| Crystal | Space group | System | Theory | Remark | Formation enthalpy [eV/atom] |
|---|---|---|---|---|---|
| nickel palladium silicide (Ni₂Pd₂Si) | Cmmm | - | DFT-r2SCAN | - | -0.26 |
| Sn₂Pb₂SeTe₃ | C2/m | - | WC | doubtful: it includes the strain energy of another functional's geometry | -0.36 |
| intermetallic TaAg₈ | I4/mmm | - | SevenNet-0 (machine-learned potential) | - | 0.17 |
| Cs2LiCoC6N6 | Fm-3m | - | DFT-r2SCAN | - | -0.31 |
| intermetallic Co₆In₅Al | Cmmm | - | MACE-MPA-0 (machine-learned potential) | - | 0.04 |
| bismuth ruthenium titanium oxide (Bi₂RuTiO₆) | C2/m | - | DFT-r2SCAN | - | -1.58 |
| intermetallic Sr₆AgPt | P3 | - | DFT-r2SCAN | - | -0.35 |
| C₂H₂Cl₄ | P2₁/c | - | DFT (LDA) | doubtful: it includes the strain energy of another functional's geometry | -0.36 |
| Zn4S2SeTe | P3m1 | - | DFT (LDA) | - | -0.67 |
| Mg4Mo2N | I4/mmm | - | PET-OMat-S (machine-learned potential) | - | 0.39 |
| vanadium titanium tantalum boride (VTiTaB₃) | Imm2 | - | MS2 | doubtful: it includes the strain energy of another functional's geometry | -0.45 |
| V₃Se₂Te₄ | P3m1 | FM | HSE06+D3(BJ) | doubtful: it includes the strain energy of another functional's geometry | -0.51 |
| HgMg₂Zn₂STe₄ | P1 | - | DFT-PBEsol | - | -0.58 |
| InAl5As4Bi2 | P3m1 | - | DFT-r2SCAN | - | -0.31 |
| CsIF₆ | R3̄ | - | DFT-PBEsol | - | -2.06 |
| Hg3SiS2F6 | P-3m1 | - | MS0 | doubtful: it includes the strain energy of another functional's geometry | -1.77 |
| H₂TaNbO₆ | R3 | - | DFT-HSE06 | - | -1.96 |
| intermetallic W₂CrMo | P4/mmm | - | DFT-PBEsol | - | 0.05 |
| indium tin selenide (In₂SnSe₃) | P2₁/m | - | SCAN+rVV10 | - | -0.45 |
| Pb₄MgSe₄Te | R3m | - | LAK | doubtful: it includes the strain energy of another functional's geometry | -0.67 |
| intermetallic MnFe₄Pd₂Ni | P4/mmm | - | PET-OMat-S (machine-learned potential) | - | 0.00 |
| intermetallic RuCo₆ | C2/m | - | BEEF-vdW | doubtful: it includes the strain energy of another functional's geometry | 0.14 |
| Ag7Pb | Fm-3m | - | vdW-DF-C09 | - | 0.07 |
| zirconium tantalum carbide (Zr₄TaC₅) | I4/m | - | PET-OMat-S (machine-learned potential) | - | -0.89 |